First-principles data

SevenNet-0 (machine-learned potential) predicts that BaSrF4 [P4/nmm] has a volume of 18.8 Å³ per atom.

HSE gives a sheet of HfPbTe2Se2 (remark: doubtful: this k-mesh is coarse for a metal) a work function of 5.81 eV.

GGA-PBE gives neodymium oxyselenide (Nd2O2Se) [P-3m1] (+2% biaxial strain in (0001), no Poisson relaxation) a max. atomic spin moment ms of 2.830 μB and a mean in-plane normal stress in the tension-positive convention of 3.889 GPa.

r²SCAN gives NbMoGe2Si2 [F222] a volume of 14.9 Å³ per atom.

PET-MAD-S 1.6 (machine-learned potential) predicts that SnGeC2 [Cm] (+1% biaxial strain parallel to (001)) has a ΔE vs. the undeformed cell of 3.462 meV atom⁻¹ and a mean in-plane normal stress in the tension-positive convention of 3.884 GPa.

GGA-PBEsol predicts that AuAlTi2O6 [Pmm2] (at 10 GPa) has a volume of 10.7 Å³ per atom.

HSE06@PBE gives potassium telluride (K2Te) [P63/mmc] a calculated bandgap of 2.56 eV.

GGA-PBE gives Ba2TiMoO6 [Fm-3m] a ΔHf of -2.73 eV/atom.

DFT-LDA predicts that Mg2PbPBr3 [P4/mmm] has a DOS within ~0.2 eV of EF of 0.133 states/eV per atom.

r²SCAN gives ScAlN2 [P4/mmm] (-1.6% biaxial strain parallel to (110)) a volume of 9.8 Å³ per atom.

GGA-PBE predicts that Cu2MgSi2O6 [R-3] has a volume of 12.2 Å³ per atom.

PET-OMat-S (machine-learned potential) gives vanadium disilicide (VSi2) [I4/mmm] a min. optical phonon freq. at Γ (imag. as negative) of 285.1 cm^-1.